First-principles data

1. Ta-W-Rh-Ni compound TaWRh₄Ni₂ [C2, #5]: PET-OMat-S (machine-learned potential) mean atomic volume 13.8 Å³/atom
2. Fe-Co-Pt-Ni compound FeCoPt₄Ni₄ [P4mm, #99]: rMS-RPBEl density of states N(E) averaged over approximately E_F ± 0.2 eV 0.904 states/eV per atom, spin polarisation near the Fermi level -55.73 %, max. atomic spin moment m_s 3.018 Bohr magnetons
3. GeSc₂Te₄ [I4̄m2, #119]: HISS calculated electronic band gap 0.99 eV
4. Mg2Cd2SSe2Te [Amm2]: OFR2 calculated minimum direct band gap 1.255 eV